Calculated properties

Q: What does mBEEF give for CsHSe (100) [P21/m] (9.5 Å film) (remark: doubtful: it includes the strain energy of another functional's geometry)?
A: The surface energy is 0.17 J/m².

Task: estimate the PBEsol result for Ra2TeH2 (101) [I4/mmm] (12.7 Å film).
Answer: surface energy 0.49 J/m²

Q: What does optPBE-vdW give for Nb3MoRu (001) [Cmcm] (9.0 Å film) (remark: doubtful: it includes the strain energy of another functional's geometry)?
A: The surface energy is 2.57 J/m².

Q: What does MS1 give for the (101) surface of Co2CuAl3 [P4/mmm] (8.1 Å film) (remark: doubtful: it includes the strain energy of another functional's geometry)?
A: The surface energy is 2.32 J/m².

Task: estimate the r2SCAN result for ZrV2B2 (100) [I4/mmm] (8.5 Å film) (remark: doubtful: it includes the strain energy of another functional's geometry).
Answer: surface energy 3.23 J/m²

Task: estimate the r2SCAN+rVV10 result for LaAuO3 (100) [P21/m] (7.6 Å film).
Answer: surface energy 0.84 J/m²

Task: estimate the LDA result for CaNiIn4 (110) [Cmcm] (8.5 Å film) (remark: doubtful: it includes the strain energy of another functional's geometry).
Answer: surface energy 1.05 J/m²

Q: What does PBEsol give for SrCa2Te3 (001) [Immm] (6.8 Å film)?
A: The surface energy is 0.76 J/m².

Q: What does HSE06 give for CaIrFeGe2 (100) [I-4m2] (6.1 Å film) (remark: doubtful: it includes the strain energy of another functional's geometry)?
A: The surface energy is 1.11 J/m².

Task: estimate the LDA result for the (110) surface of ZrCd [P4/nmm] (8.7 Å film) (remark: doubtful: it includes the strain energy of another functional's geometry).
Answer: surface energy 1.53 J/m²

Task: estimate the HSE06 result for RhPt3In (001) [Cmcm] (7.9 Å film) (remark: doubtful: it includes the strain energy of another functional's geometry).
Answer: surface energy 1.82 J/m²

Task: estimate the PBEsol result for La3In2Ge (10-10) [P-3m1] (18.6 Å film).
Answer: surface energy 0.97 J/m²

Q: What does r2SCAN give for ScPd5Ag2 (100) [I4/mmm] (8.0 Å film)?
A: The surface energy is 1.54 J/m².

Task: estimate the HSE06 result for the (110) surface of NbRh2Al [P4/mmm] (4.1 Å film) (remark: doubtful: it includes the strain energy of another functional's geometry).
Answer: surface energy 2.53 J/m²

Task: estimate the r2SCAN result for the (110) surface of MgZrRuRh [F-43m] (4.5 Å film).
Answer: surface energy 1.93 J/m²

Q: What does HSE06 give for Nb4Ru5Zn (110) [P4/mmm] (6.7 Å film) (remark: doubtful: it includes the strain energy of another functional's geometry)?
A: The surface energy is 2.26 J/m².

Task: estimate the PBEsol result for the (010) surface of BaPdO3 [C2/m] (11.3 Å film).
Answer: surface energy 0.71 J/m²

Q: What does SevenNet-0 (machine-learned potential) give for Zr2MoB6 (10-10) [P6/mmm] (4.6 Å film)?
A: The surface energy is 2.48 J/m².

Task: estimate the r2SCAN+D3(BJ) result for Ti3AlO (110) [Cmcm] (8.7 Å film).
Answer: surface energy 2.62 J/m²

Q: What does MACE-MPA-0 (machine-learned potential) give for bismuth indate (001) [Pnma] (11.2 Å film)?
A: The surface energy is 0.72 J/m².

Q: What does CHGNet 0.3.0 (machine-learned potential) give for MnFe2F8 (101) [I-42m] (4.3 Å film) (remark: not the ground state)?
A: The surface energy is 0.38 J/m².

Task: estimate the r2SCAN result for TaW2 (001) [C2/m] (18.2 Å film).
Answer: surface energy 3.59 J/m²

Q: What does MS-B86bl give for Ruddlesden-Popper strontium orthotitanate (100) [I4/mmm] (5.8 Å film) (remark: doubtful: it includes the strain energy of another functional's geometry)?
A: The surface energy is 0.99 J/m².

Task: estimate the MACE-MPA-0 (machine-learned potential) result for the (11-20) surface of CaCuSb [P63/mmc] (4.4 Å film).
Answer: surface energy 0.80 J/m²